First-principles data

## trigonal TiSnS3Se in P3m1, neutral missing S atom (VS) (site 2 of 3), 24-atom cell, from the pure elements
PET-OMat-S+D3(BJ) (machine-learned potential) results
E_form: 2.92 eV

## SiGe7 in Amm2, neutral Si-on-Ge antisite (site 2 of 5), 32-atom cell, Si-rich
LDA results
remark: doubtful: it includes the strain energy of another functional's geometry
E_form: 0.13 eV

## diamond cubic silicon, neutral F interstitial (F_i), 32-atom cell, from the pure elements
WC results
remark: doubtful: it includes the strain energy of another functional's geometry
E_form: -1.54 eV

## rock-salt LaSe in Fm-3m, neutral La vacancy, 32-atom cell, La-rich
SevenNet-l3i5 (machine-learned potential) results
E_form: 1.96 eV

## A15 Zr3Sn, neutral missing Sn atom (VSn), 32-atom cell, Sn-rich
r2SCAN results
E_form: 4.41 eV

## tetragonal PbS2 (lead(IV) sulfide) in I4/mcm, neutral S interstitial (S_i), 24-atom cell, S-rich
LDA results
remark: doubtful: it includes the strain energy of another functional's geometry
E_form: 1.00 eV

## rhombohedral Mg2SnGeO6 in R3, neutral missing Mg atom (VMg) (site 2 of 2), 40-atom cell, from the pure elements
PBEsol results
remark: doubtful: it includes the strain energy of another functional's geometry
E_form: 8.93 eV

## gamma-GaSe in R3m, neutral Ga vacancy (site 1 of 2), under +2% of biaxial strain in the (0001) plane, 28-atom cell, Se-rich
PBEsol+D3 results
remark: doubtful: it includes the strain energy of another functional's geometry
E_form: 1.68 eV

## monoclinic C (carbon) in C2/m, neutral lattice vacancy (VC) (site 2 of 2), 36-atom cell, from the pure elements
SCC-DFTB+LJ (tight binding) results
remark: doubtful: it includes the strain energy of another functional's geometry
E_form: 8.22 eV

## WS2 (tungsten disulfide), neutral missing W atom (VW) in a sheet, 36-atom cell, S-rich
PBE results
E_form: 4.01 eV

## Ga5Al3As8 in P3m1, neutral As-on-Al antisite (site 3 of 3), 48-atom cell, from the pure elements
PBE results
E_form: 2.10 eV

## orthorhombic Sn2SiGeO8 in Immm, neutral Ge-on-Sn antisite defect (GeSn), 24-atom cell, from the pure elements
MACE-MPA-0 (machine-learned potential) results
E_form: 0.20 eV

## LaAg2 in Fd-3m, neutral Ag-on-La antisite, 24-atom cell, Ag-rich
PBEsol results
E_form: -0.50 eV

## cubic ordered Ge0.125Si0.875 in P-43m, neutral Si interstitial (Si_i), 32-atom cell, Si-rich
SevenNet-l3i5 (machine-learned potential) results
E_form: 3.42 eV

## orthorhombic ordered Sc0.75In0.25N in Fmmm, neutral missing In atom (VIn), 32-atom cell, from the pure elements
LDA results
remark: doubtful: it includes the strain energy of another functional's geometry
E_form: 5.31 eV

## trigonal Sn2S2SeTe in P3m1, neutral missing Sn atom (VSn) (next to 3 S and 3 Se), 24-atom cell, from the pure elements
MACE-MPA-0 (machine-learned potential) results
remark: doubtful: it includes the strain energy of another functional's geometry
E_form: 2.95 eV